{"formula": "Au4RhSc", "sg": "C2/m", "xc": "PET-OMAD-S (machine-learned potential)", "heat of formation [eV per atom]": -0.42}
{"formula": "AlSeTe3TlZn", "sg": "P1", "xc": "SevenNet-l3i5 (machine-learned potential)", "heat of formation [eV per atom]": -0.41}
{"formula": "Sc4SnN2Se", "sg": "P-6m2", "xc": "MACE-MPA-0 (machine-learned potential)", "heat of formation [eV per atom]": -1.52}
{"formula": "Sr4MgO5", "sg": "I4/mmm", "xc": "PBEsol+D3(BJ)", "heat of formation [eV per atom]": -3.04}
{"formula": "strontium stannate", "sg": "R-3c", "xc": "SevenNet-0 (machine-learned potential)", "heat of formation [eV per atom]": -2.26}
{"formula": "Pb4S3Te", "sg": "C2/m", "xc": "HSE06", "heat of formation [eV per atom]": -0.52}
{"formula": "LiO", "sg": "P42/mmc", "measured": "Li2O2 (hexagonal, P63/mmc): formation enthalpy = -632.62 kJ/mol (298 K)", "xc": "MACE-MPA-0 (machine-learned potential)", "heat of formation [eV per atom]": -1.23}
{"formula": "Zn4HgSTe4", "sg": "R3m", "xc": "MACE-MPA-0 (machine-learned potential)", "heat of formation [eV per atom]": -0.43}
{"formula": "Ag3FrS2", "sg": "P-3m1", "xc": "r2SCAN", "heat of formation [eV per atom]": -0.53}
{"formula": "NaHg2AlS4", "sg": "I-42m", "xc": "SCAN", "remark": "doubtful: it includes the strain energy of another functional's geometry", "heat of formation [eV per atom]": -0.79}
{"formula": "CuPd2Zn6", "sg": "P-62m", "xc": "r2SCAN+SOC", "heat of formation [eV per atom]": -0.27}
{"formula": "Mg4S2SeTe", "sg": "R3m", "xc": "r2SCAN", "heat of formation [eV per atom]": -1.42}